formula & symmetry & system & theory & remark & result \\
\hline
BeZn5S3Se3 & Cm & As substituting for S (site 2 of 3), 1 in 9 & r2SCAN & - & lattice parameter along the a axis 16.71 Å; cell length b 3.868 Å; unit cell dimension c 7.747 Å; doped-site bond distance d_avg, averaged over the 4 nearest neighbours 2.382 Å; volume change per atom 0.879 % \\
GeSbTe3 & - & As_{Ge} in a sheet, 25% As-doped & HISS & doubtful & N(E) within ~0.4 eV of EF 0.349 states/eV per atom \\